DFT results

Q: What does r2SCAN give for Ag13In3 [Amm2] (+1% uniaxial strain along [100])?
A: The mean atomic volume is 18.2 A^3/atom.

Q: What does PBEsol give for Cd3Mg2S4Se [Imm2]?
A: The mean atomic volume is 19.5 A^3/atom.